First-principles data

formula  symmetry  case  method  ionization potential (IP) [eV]
(101) BaSr2Sc2O6 surface  I4/mmm, tetragonal  12.0 Å film  HSEsol  5.28
HfGeO4  P-421m  (100) surface, 9.2 Å film  WC  7.34
(010) K2HgTe2 surface  C2/m, monoclinic  14.1 Å film  DFT (LDA)  4.92
La2GeI2  P-3m1, trigonal  two-dimensional (2D) nanosheet, 2 layers  r2SCAN+D3(BJ)  5.06